DFT results

According to HISS, interstitial O in amorphous In-Ga-Zn oxide (In:Ga:Zn = 3:1:2) (at a site where it rests at charge 0 as a peroxide ion, with O bonded to Ga at 1.86 Å, In at 2.27 Å, and O bonded to Zn at 2.02 Å, In at 2.32 Å, Fermi level at the conduction band minimum, against ½O2) (remark: a learned potential made the glass; not checked against measurements, and a related check on crystals missed; one site in one model) has an E_f (q = 0) of 0.62 eV and an E_f (q = -2) of -1.09 eV.
At the optB88-vdW//rev-vdW-DF2 level, CH₃C(O)NC_ads on copper (111) (remark: the same calculation in rev-vdW-DF2 missed its lab check) shows a formation energy referenced to gas-phase CH₄, NH₃, H₂O and H₂ of 4.72 eV.
At the RPBE//rev-vdW-DF2 level, cyclo-CH(Si)CHCHCHCH adsorbed on the Si/Ti-terminated Ti₅Si₃(0001) surface (remark: the same calculation in rev-vdW-DF2 missed its lab check; its magnetic state may differ from rev-vdW-DF2's; the program warned about an electronic state; some starts fell apart, so it may be short-lived) shows a ΔE_form with SiH₄, CH₄ and H₂ gases as the energy reference of 6.56 eV.
According to r2SCAN, interstitial H near the interface of SiO₂ with the polar 4H-SiC faces, (0001) and (000-1) (0.3 Å into the amorphous SiO2 from interface 2, the C face, (000-1), of 4H-SiC against SiO2, bonded to 1 C + 1 Si at charge +1, bonded to 1 Si at charge -1, Fermi level at the VBM of 4H-SiC, against H2 molecules) (remark: one site in one model; not checked against measurements) has an E_f (q = +1) of 0.70 eV and an E_f (q = 0) of 1.82 eV.
At the RPBE//rev-vdW-DF2 level, SiF_ads on tungsten (110) (remark: the same calculation in rev-vdW-DF2 missed its lab check) shows a ΔE_form with HF, SiH₄ and H₂ gases as the energy reference of -2.41 eV.
At the rev-vdW-DF2 level, atomic N coadsorbed with 9.9 preadsorbed O atoms per nm² on Rh(111) (1.01 nm² cell) (remark: this method missed its lab check on clean surfaces; the layer rearranges into a higher form than its reference, and a lower one may exist; the search may have missed a lower arrangement of the layer) shows a formation energy referenced to gas-phase NH₃ and H₂ of 1.98 eV and a change in adsorption energy relative to the clean surface (positive = weaker binding) of 1.63 eV.
According to RPBE//rev-vdW-DF2, CCC(C)CCHC(C)O_ads on ruthenium (10-11) (remark: the same calculation in rev-vdW-DF2 missed its lab check) has a ΔE_form with CH₄, H₂O and H₂ gases as the energy reference of 12.42 eV.
At the RPBE//rev-vdW-DF2 level, SiH₂N(C(CH₃)(NCH₃))(CH₃)/δ-Ni₂Si(100) (Ni-terminated, cell axes b < a < c) (remark: the same calculation in rev-vdW-DF2 missed its lab check) shows a formation energy referenced to gas-phase CH₄, NH₃, SiH₄ and H₂ of 4.04 eV.
At the HISS level, N occupying the oxygen site in amorphous 1:2:1 In-Ga-Zn oxide (at an O site originally bonded to Ga at 1.95 Å, Ga at 1.98 Å, Zn at 2.03 Å, In at 2.16 Å, Fermi level at the conduction band minimum, against ½N2 and ½O2) (remark: a learned potential made the glass; not checked against measurements, and a related check on crystals missed; one site in one model) shows an E_f (q = +1) of 5.95 eV and an E_f (q = -1) of 3.07 eV.
At the r²SCAN+rVV10//rev-vdW-DF2 level, CHC* on O-precovered Ir(211), 5.5 O nm⁻² (1.09 nm² cell) (remark: the same calculation in rev-vdW-DF2 missed its lab check on clean surfaces) shows a formation energy referenced to gas-phase CH₄ and H₂ of 2.07 eV and a change in adsorption energy relative to the clean surface (positive = weaker binding) of 0.48 eV.
At the r²SCAN+rVV10//rev-vdW-DF2 level, CH₃CH(CH)NC(CH₃)O_ads on cobalt (0001) (remark: the same calculation in rev-vdW-DF2 missed its lab check) shows a formation energy referenced to gas-phase CH₄, NH₃, H₂O and H₂ of 4.84 eV.
At the r2SCAN level, oxygen interstitial (O_i) in a-InGaZnO₄ quenched at a rate of 3 K/ps (at a site where it rests at charge 0 as a peroxide ion, with O bonded to Ga at 1.89 Å, Zn at 2.01 Å, Ga at 2.27 Å, and O bonded to Ga at 1.96 Å, Zn at 2.26 Å, Fermi level at the conduction band minimum, against ½O2) (remark: a learned potential made the glass; not checked against measurements, and a related check on crystals missed; one site in one model) shows an E_f (q = 0) of 1.03 eV and an E_f (q = -2) of -0.53 eV.
According to HSE06 (relaxed in HSE06), O at an interstitial site in amorphous In-Ga-Zn oxide (In:Ga:Zn = 1:4:1 at. ratio) (at a site where it rests at charge 0 as a peroxide ion, with O bonded to Ga at 1.85 Å, and O bonded to Ga at 1.87 Å, Ga at 2.26 Å, Fermi level at the conduction band minimum, against ½O2) (remark: a learned potential made the glass; not checked against measurements, and a related check on crystals missed; one site in one model; includes a lasting rearrangement of the glass) has an E_f (q = -2) of -1.89 eV.
At the r2SCAN level, the N dopant at the O site of amorphous In-Zn-O with cation ratio In:Zn = 1:2 (at an O site originally bonded to Zn at 1.92 Å, Zn at 1.99 Å, Zn at 2.08 Å, In at 2.10 Å, Fermi level at the conduction band minimum, against ½N2 and ½O2) (remark: a learned potential made the glass; not checked against measurements, and a related check on crystals missed; one site in one model) shows an E_f (q = +1) of 4.53 eV and an E_f (q = -1) of 4.06 eV.
According to rev-vdW-DF2, SiH₂N(CH₃)₂ on the Si/Ti-terminated C54 TiSi₂(131) surface (a < b < c setting) (remark: this method missed its lab check) has a formation energy referenced to gas-phase CH₄, NH₃, SiH₄ and H₂ of -0.64 eV.
According to r²SCAN+rVV10//rev-vdW-DF2, cyclo[C(CH₂)CCHCHCH]* on Pt(111) (remark: the same calculation in rev-vdW-DF2 missed its lab check) has a formation energy referenced to gas-phase CH₄ and H₂ of 6.20 eV.
According to DD-PBE0, fluorine interstitial (F_i) in amorphous In-Ga oxide with In:Ga = 3:1 (at a site where it rests at charge -1 as a fluoride ion, with F bonded to In at 2.09 Å, In at 2.34 Å, In at 2.37 Å, Fermi level at the conduction band minimum, against ½F2) (remark: a learned potential made the glass; not checked against measurements; one site in one model; includes a lasting rearrangement of the glass) has an E_f (q = -1) of -3.21 eV.
According to RPBE//rev-vdW-DF2, CHCHC_ads on molybdenum (321) (remark: the same calculation in rev-vdW-DF2 missed its lab check) has a formation energy referenced to gas-phase CH₄ and H₂ of 2.88 eV.
According to rev-vdW-DF2, SiH* on tetragonal MoSi₂(110) (Mo/Si termination) (remark: this method missed its lab check) has a formation energy referenced to gas-phase SiH₄ and H₂ of -0.74 eV.
According to r²SCAN+rVV10//rev-vdW-DF2, adsorbed CCCCC on Al/Ni-terminated NiAl(110) (remark: the same calculation in rev-vdW-DF2 missed its lab check) has a formation energy referenced to gas-phase CH₄ and H₂ of 10.42 eV.
At the HSE06 level, one added water molecule (whole or as two hydroxyls) in amorphous Ga2O3 (at a site beside a void where it rests at charge 0 as two hydroxyls, with O bonded to Ga at 1.93 Å, Ga at 2.07 Å, Ga at 2.23 Å, and O bonded to Ga at 1.98 Å, Ga at 2.05 Å, Fermi level at the conduction band minimum, against water vapour) (remark: a learned potential made the glass; not checked against measurements, and a related check on crystals missed; without dispersion; one site in one model) shows an E_f (q = 0) of -0.70 eV.
At the r²SCAN+rVV10//rev-vdW-DF2 level, adsorbed CHC on Al/Ir-terminated IrAl(110) (remark: the same calculation in rev-vdW-DF2 missed its lab check) shows a formation energy referenced to gas-phase CH₄ and H₂ of 3.02 eV.
At the optB88-vdW//rev-vdW-DF2 level, atomic oxygen adsorbed on CoAl(110) exposing both Al and Co atoms (remark: the same calculation in rev-vdW-DF2 missed its lab check) shows a formation energy referenced to gas-phase H₂O and H₂ of -0.92 eV.
According to HSE06, N occupying the oxygen site in amorphous 5:1:3 In-Ga-Zn oxide (at an O site originally bonded to Zn at 1.91 Å, Zn at 1.99 Å, In at 2.25 Å, Fermi level at the conduction band minimum, against ½N2 and ½O2) (remark: a learned potential made the glass; not checked against measurements, and a related check on crystals missed; one site in one model) has an E_f (q = +1) of 4.81 eV and an E_f (q = -1) of 4.02 eV.
According to r²SCAN+rVV10//rev-vdW-DF2, Zr(MeCp)2 adsorbed on Si-terminated ZrSi2(021) (axes c < a < b) (remark: the same calculation in rev-vdW-DF2 missed its lab check) has a formation energy relative to Zr(s), CH₄(g) and H₂(g) of 10.17 eV.
At the r²SCAN+rVV10//rev-vdW-DF2 level, CH₂NH₂* on Si-terminated TaSi₂(10-12) (remark: the same calculation in rev-vdW-DF2 missed its lab check) shows a ΔE_form with CH₄, NH₃ and H₂ gases as the energy reference of 0.06 eV.
According to DD-PBE0, N occupying the oxygen site in amorphous 1:3:2 In-Ga-Zn oxide (at an O site originally bonded to Ga at 1.85 Å, In at 2.06 Å, In at 2.12 Å, Zn at 2.47 Å, Fermi level at the conduction band minimum, against ½N2 and ½O2) (remark: a learned potential made the glass; not checked against measurements, and a related check on crystals missed; one site in one model) has an E_f (q = +1) of 6.94 eV and an E_f (q = -1) of 3.18 eV.
According to HSE06, the N dopant at the O site of amorphous In-Zn-O with cation ratio In:Zn = 1:5 (at an O site originally bonded to Zn at 1.94 Å, Zn at 1.94 Å, Zn at 2.03 Å, Zn at 2.14 Å, Fermi level at the conduction band minimum, against ½N2 and ½O2) (remark: a learned potential made the glass; not checked against measurements, and a related check on crystals missed; one site in one model) has an E_f (q = +1) of 5.71 eV and an E_f (q = -1) of 4.45 eV.
At the r2SCAN level, Cl occupying the oxygen site in amorphous 3:2:1 In-Ga-Zn oxide (at an O site originally bonded to Ga at 1.89 Å, Zn at 1.94 Å, In at 2.18 Å, In at 2.49 Å, Fermi level at the conduction band minimum, against ½Cl2 and ½O2) (remark: a learned potential made the glass; not checked against measurements; one site in one model) shows an E_f (q = +1) of 1.78 eV.
According to HISS, H_i near the Si₃N₄/GaN interface, both polar faces of GaN (0.0 Å into the amorphous Si3N4 from interface 2, the N face, (000-1), of GaN against Si3N4, bonded to 1 N at charge +1, bonded to 1 N at charge -1, Fermi level at the VBM of GaN, against H2 molecules) (remark: one site in one model; the H stays a proton, with its electrons on the stack's own atoms; not checked against measurements) has an E_f (q = 0) of 0.47 eV and an E_f (q = -1) of 1.53 eV.
According to rev-vdW-DF2, SiH₂Cl/RhSi(011) (MnP-type, Si-terminated, axes b < a < c) (remark: this method missed its lab check; some starts fell apart, so it may be short-lived) has a ΔE_form with SiH₄, HCl and H₂ gases as the energy reference of -2.17 eV.
At the r2SCAN level, a germanium vacancy close to the interface between SiO₂ and Si₀.₇₅Ge₀.₂₅(001) strained to the Si lattice constant (6.3 Å into the Si0.75Ge0.25 from interface 1, at a site bonded to 1 Ge + 3 Si, Fermi level at the VBM of Si0.75Ge0.25, against Ge) (remark: one site in one model; a nearby site is lower; a lower state of another sort isn't counted; not converged with the cell's size; not checked against measurements) shows an E_f (q = -2) of 4.45 eV.